DFT results

Calculations on HfSnO₄ (Pmmm) with PBEsol yield a mean electronic relative permittivity of 4.581 and a long-wavelength refractive index (mean over directions) of 2.140.
With B3LYP, we obtain for a La atom occupying a Sr lattice site (LaSr) in tausonite (SrTiO₃) (doped with 25% lanthanum) (remark: doubtful) a net spin moment of the cell of 0.000 μB and a largest spin moment on one atom of 0.000 μB.
With MACE-MPA-0 (machine-learned potential), we obtain for Sr₂Ag₂AsPb (P6̄m2) a volume of 28.5 Å³ per atom.
With r2SCAN+D3(BJ), we obtain for Nb₄S₃Se₄Te (Cm) a density of 5.750 g/cm³, a mean distance to the nearest neighbour of 2.531 Å, a lattice constant a of 26.35 Å, a lattice constant b of 3.440 Å, a lattice constant c of 5.955 Å and a β of the conventional cell of 102.7 °.